Computed values

| crystal | space group | system | functional | remark | fault energy [mJ/m²] |
|---|---|---|---|---|---|
| Pd | Fm$\bar{3}$m, no. 225 | (111) coherent twin boundary, normal strain of −3% across the plane (negative = compressive), σ$_{⊥}$ held at the resulting value and its work included | LDA on r2SCAN geometries | not checked against measurements | 106 |
| AlP | F$\bar{4}$3m, no. 216 | ISF lying in the (111) plane | HSE06 on r2SCAN geometries | - | 18.8 |
| AlN | F-43m | inclusion of four hexagonally stacked layers on (111), both faces together | HSE06 on r2SCAN geometries | not checked against measurements | -363 |
| InAs | F$\bar{4}$3m, no. 216 | APB on (112), after in-plane rigid-body translation from the ideal structure, average of two inequivalent boundaries | PBEsol on r2SCAN geometries | not checked against measurements; the two boundaries charge each other, so it depends on their spacing | 501 |
| InN | P6$_{3}$mc, no. 186 | IDB* configuration of the (10$\bar{1}$0) inversion domain boundary, 2% biaxial compressive strain in the plane | DFT-r2SCAN | not checked against measurements | 253 |
| ZnS | F$\bar{4}$3m, no. 216 | (111) coherent twin boundary, rotational twin, 3% out-of-plane tensile strain, constant-stress energetics (work against the stress included) | HSE06 on r2SCAN geometries | not checked against measurements | 0.8 |
| AlAs | F$\bar{4}$3m, no. 216 | ISF lying in the (111) plane, normal strain of −3% across the plane (negative = compressive), σ$_{⊥}$ held at the resulting value and its work included | PBEsol on r2SCAN geometries | not checked against measurements | 29.4 |
| HfC | Fm$\bar{3}$m, no. 225 | anion-centered coherent twin boundary (CTB) on (111) | PBEsol on r2SCAN geometries | not checked against measurements | 1914 |
| SiC | F-43m | antiphase boundary on (110), after sliding sideways from the ideal structure, under 2% tensile biaxial strain in the plane | HSE06 on r2SCAN geometries | not checked against measurements | 2013 |
| Be | P63/mmc | inclusion of four cubically stacked layers on (0001), both faces together | PBEsol on r2SCAN geometries | not checked against measurements | 1074 |
| Zr | P63/mmc | I2 stacking fault on (0001) | RPBE on r2SCAN geometries | not checked against measurements | 230 |
| GaN | P63mc | prismatic stacking fault on (11-20), with a shift of 1/2[1-101] | DFT-r2SCAN | not checked against measurements | 1021 |